Computed values

Hf4Fe (space group I4/m, tetragonal)
functional: HISS
net moment: 0.14 μB per atom

(100)-oriented VMoTaO6 surface (space group P-421m, tetragonal), 7.1 Å thick film
functional: HSE06
net moment: 0.22 μB per atom

(11-20)-oriented NiAg2Al5 surface (space group R3m, rhombohedral), 4.3 Å thick film
functional: HSE06
net moment: 0.07 μB per atom

(001)-oriented V4AgS8 surface (space group I-4m2, tetragonal), 4.8 Å thick film
functional: HSE06
net moment: 0.38 μB per atom

LiCeCu2P2, (11-20)-cut slab, roughly 8 Å in thickness, outermost Ce sites occupied by Lu
functional: PBEsol
net moment: 0.07 μB per atom

CeIr2Sn2 (space group P4/nmm), (100) surface, 6.6 Å film
functional: PBEsol
net moment: 0.15 μB per atom

(100)-oriented Sc2Mn2Ga2C surface (space group C2/m, monoclinic), 8.7 Å thick film
functional: HSE06
net moment: 1.11 μB per atom

WCo3, (100) film, about 8 Å thick ({0001} on the underlying hexagonal axes)
functional: PBEsol
net moment: 0.43 μB per atom

(110)-oriented half-Heusler DyPtSb surface, 4.6 Å thick film
functional: WC
remark: doubtful: the cells may be in different spin or electronic states, so their differences needn't come from the stated change
net moment: 1.68 μB per atom

NaOsOCl4 (space group C2/m, monoclinic), isolated sheet, thickness of 2 layers
functional: optB88-vdW
remark: doubtful
net moment: 0.00 μB per atom

Cs2VF4 (space group I4/mmm), (001) surface, 7.3 Å film
functional: HSE06
remark: not the ground state
net moment: 0.43 μB per atom

CsTiTe2 (space group C2/c, monoclinic)
functional: sX-LDA
net moment: 0.25 μB per atom

Ni5Sn (space group Cmmm), (100) surface, 3.7 Å film
functional: BEEF-vdW
remark: doubtful
net moment: 0.35 μB per atom

(110)-oriented FeIr2Ni8 surface (space group C2/m, monoclinic), 10.3 Å thick film
functional: HISS
net moment: 1.20 μB per atom

Rh3Cu2Ag2 (space group Cmcm)
functional: LDA
net moment: 0.00 μB per atom

(100)-oriented Ru2Ir3Co2 surface (space group C2/m, monoclinic), 8.7 Å thick film
functional: vdW-DF-cx
net moment: 0.43 μB per atom

(001)-oriented NiAu2 surface (space group C2/m, monoclinic), 6.7 Å thick film
functional: r2SCAN
net moment: 0.20 μB per atom

VCr3Fe5 (space group Imm2, orthorhombic)
functional: PBEsol
net moment: 0.95 μB per atom

Rh4Ni3Ge (space group I4/mmm, tetragonal)
functional: PBEsol+SOC
net moment: 0.14 μB per atom

Sc2Fe3Si (space group P63/mmc), (10-10) surface, 12.7 Å film
functional: r2SCAN
net moment: 0.99 μB per atom

(110)-oriented Fe5PtPdNi3 surface (space group P4mm, tetragonal), 3.7 Å thick film
functional: PBEsol
net moment: 1.80 μB per atom

MnCoCuAl (space group F-43m)
functional: OFR2
net moment: 1.10 μB per atom

(10-10)-oriented Ni7Cu2 surface (space group P-62m, hexagonal), 5.9 Å thick film
functional: r2SCAN
net moment: 0.59 μB per atom

manganese disulfide (space group P-3m1, trigonal)
functional: LDA
net moment: 0.78 μB per atom